Simulation summary

When the cesium lead hafnium oxide Cs<sub>2</sub>PbHf<sub>2</sub>O<sub>6</sub> (No. 139) is calculated with DFT (PBEsol), the calculated energy band gap is 2.47 eV.